Simulation summary

Task: estimate the optB88-vdW result for TaZn2Si (P4/mmm).
Answer: computed band gap Eg 0.0 eV